Computed values

Crystal	Space group	Case	Method	Result
CaGaSi	P-6m2	-	r2SCAN, for the best-conducting or the mean polarisation	photon energy at which transitions between bands give an ε2 of 1 for the best-conducting or the mean polarisation 0.83 eV
Ca1 Li4 S2 Se1	R$\bar{3}$m, No. 166	temperature: 300, bands: hse06, carriers: holes, doping: 19	r2SCAN's bands fitted to HSE06's (with spin-orbit coupling)	band gap of the bands used, in HSE06 with spin-orbit coupling 3.80 eV
CaMgSiO$_{4}$ olivine	-	-	r2SCAN meta-GGA	calculated least direct gap 5.46 eV
Pt1 Sc1 Zn1	Cmcm, No. 63	-	r2SCAN meta-GGA	net moment 0.00 μB per atom